formula	space group	case	functional	result
(100) In2Ti surface	Cmmm	8.5 Å thick film	r2SCAN+SOC	vacuum work function 4.3 eV
SnSi8C	R3m	(11-20) surface, 3.8 Å film	DFT-LDA	computed electronic band gap 0.7 eV